{"formula": "Rb3Ca2Cl7", "sg": "I4/mmm, #139", "xc": "r²SCAN+rVV10", "minimum Ca–Cl interatomic distance [Å]": 2.66, "minimum Rb–Cl interatomic distance [Å]": 3.19}
{"formula": "Ca2Zn6Al", "sg": "P-3m1, #164", "xc": "r²SCAN", "minimum Zn–Zn interatomic distance [Å]": 2.56, "minimum Zn–Al interatomic distance [Å]": 2.69, "minimum Ca–Zn interatomic distance [Å]": 3.08}
{"formula": "HfZr2Zn", "sg": "P4/mmm, #123", "xc": "r²SCAN", "minimum Zr–Zn interatomic distance [Å]": 2.92, "minimum Hf–Zr interatomic distance [Å]": 3.16}
{"formula": "Eu2CdP2", "sg": "Cmc21, #36", "xc": "r²SCAN+rVV10", "minimum Cd–P interatomic distance [Å]": 2.59, "minimum Eu–P interatomic distance [Å]": 2.89}
{"formula": "Sr3GeAs4", "sg": "Pnma, #62", "xc": "r²SCAN+rVV10", "minimum Ge–As interatomic distance [Å]": 2.36, "minimum Sr–As interatomic distance [Å]": 3.01}
{"formula": "SrPdV2O8", "sg": "P-3m1, #164", "xc": "r²SCAN", "minimum V–O interatomic distance [Å]": 1.63, "minimum Pd–O interatomic distance [Å]": 1.96, "minimum Sr–O interatomic distance [Å]": 2.61}
{"formula": "Sr4SeBr6", "sg": "P42/nmc, #137", "xc": "r²SCAN+rVV10", "minimum Sr–Se interatomic distance [Å]": 2.96, "minimum Sr–Br interatomic distance [Å]": 3.05}
{"formula": "MgGaAl", "sg": "Pnma, #62", "xc": "r²SCAN", "minimum Ga–Al interatomic distance [Å]": 2.59, "minimum Mg–Ga interatomic distance [Å]": 2.79}
{"formula": "NaCdVO4", "sg": "Cmcm, #63", "xc": "r²SCAN", "minimum V–O interatomic distance [Å]": 1.71, "minimum Cd–O interatomic distance [Å]": 2.11, "minimum Na–O interatomic distance [Å]": 2.35}
{"formula": "Fr3Mg2F7", "sg": "I4/mmm, #139", "xc": "r²SCAN", "minimum Mg–F interatomic distance [Å]": 1.96, "minimum Fr–F interatomic distance [Å]": 3.00}
{"formula": "Sr4RhPt", "sg": "C2/c", "xc": "r²SCAN", "minimum Sr–Rh interatomic distance [Å]": 3.03, "minimum Sr–Pt interatomic distance [Å]": 3.08}
{"formula": "LiC2O2", "sg": "C2/m, #12", "xc": "r²SCAN", "minimum C–O interatomic distance [Å]": 1.25, "minimum Li–O interatomic distance [Å]": 1.94}
{"formula": "C8H8ClN3S", "sg": "P-1, #2", "xc": "r²SCAN+rVV10", "minimum H–N interatomic distance [Å]": 1.01, "minimum C–H interatomic distance [Å]": 1.08, "minimum C–N interatomic distance [Å]": 1.29, "minimum C–C interatomic distance [Å]": 1.38, "minimum C–S interatomic distance [Å]": 1.70, "minimum C–Cl interatomic distance [Å]": 1.74}
{"formula": "ZrPtIn", "sg": "P-62c, #190", "xc": "r²SCAN", "minimum Pt–In interatomic distance [Å]": 2.71, "minimum Zr–Pt interatomic distance [Å]": 2.86}
{"formula": "ScPdZn", "sg": "P-62m", "xc": "r²SCAN", "minimum Pd–Zn interatomic distance [Å]": 2.59, "minimum Sc–Pd interatomic distance [Å]": 2.80}
{"formula": "C16H18", "sg": "C2/c, #15", "xc": "r²SCAN+rVV10", "minimum C–H interatomic distance [Å]": 1.09, "minimum C–C interatomic distance [Å]": 1.39}
{"formula": "LaRh2IrAl4", "sg": "R-3m", "xc": "r²SCAN", "minimum Ir–Al interatomic distance [Å]": 2.49, "minimum Rh–Al interatomic distance [Å]": 2.53, "minimum La–Al interatomic distance [Å]": 3.20}
{"formula": "Ba3RhAu2", "sg": "Pnma, #62", "xc": "r²SCAN", "minimum Rh–Au interatomic distance [Å]": 2.77, "minimum Ba–Rh interatomic distance [Å]": 3.08}
{"formula": "LiFeWO4Cl", "sg": "P21/m, #11", "xc": "r²SCAN+U", "minimum W–O interatomic distance [Å]": 1.75, "minimum Fe–O interatomic distance [Å]": 2.02, "minimum Li–O interatomic distance [Å]": 2.08, "minimum Fe–Cl interatomic distance [Å]": 2.51}
{"formula": "V2RhPt8", "sg": "C2/m", "xc": "r²SCAN", "minimum V–Pt interatomic distance [Å]": 2.66, "minimum Rh–Pt interatomic distance [Å]": 2.75}
{"formula": "AgAu4Zn8", "sg": "Pmm2, #25", "xc": "r²SCAN", "minimum Ag–Zn interatomic distance [Å]": 2.57, "minimum Zn–Zn interatomic distance [Å]": 2.63, "minimum Au–Zn interatomic distance [Å]": 2.64}
{"formula": "SrHfSb2", "sg": "R-3m, #166", "xc": "r²SCAN+rVV10", "minimum Hf–Sb interatomic distance [Å]": 2.94, "minimum Sr–Sb interatomic distance [Å]": 3.28}
{"formula": "Mg2SnBi", "sg": "Cmcm, #63", "xc": "r²SCAN+rVV10", "minimum Mg–Sn interatomic distance [Å]": 2.99, "minimum Mg–Bi interatomic distance [Å]": 3.14}
{"formula": "Ba2IrS", "sg": "P21/m", "xc": "r²SCAN+rVV10", "minimum Ir–Ir interatomic distance [Å]": 2.42, "minimum Ba–S interatomic distance [Å]": 3.12}